Calculations on Zn on Si's site next to interstitial Na in diamond cubic Si (space group Fd-3m) (net spin 1 μB at charge 0 and 0 μB at charge -1) with r²SCAN (remark: less sure for a partly filled level; depends on the cell's size; from an extrapolated curve; such barriers missed their lab check, and real ones can be far lower) yield a classical electron trapping barrier from configuration-coordinate potential energy curves, defect charge 0 before capture of 0.75 eV.

With DD-r2SCAN, we obtain for a vacancy on the N sublattice next to As at the N position (V(N)–As(N)) in GaN (net spin 0 μB at charge +1 and 1 μB at charge 0, in a metastable form at charge +1) (remark: from an extrapolated curve; such barriers missed their lab check, and real ones can be far lower) a classical electron trapping barrier from configuration-coordinate potential energy curves, defect charge +1 before capture of 0.00 eV.

Calculations on Ir at the Ga position (Ir(Ga)) in GaAs (net spin 2 μB at charge 0 and 3 μB at charge -1) with HISS (remark: the spin is unsure; such barriers missed their lab check, and real ones can be far lower) yield a classical electron trapping barrier from configuration-coordinate potential energy curves, defect charge 0 before capture of 0.73 eV, a nonradiative electron capture barrier in the Marcus approximation, charge state 0 before capture of 0.70 eV and a hole capture barrier from Marcus theory (initial charge state -1) of 0.76 eV.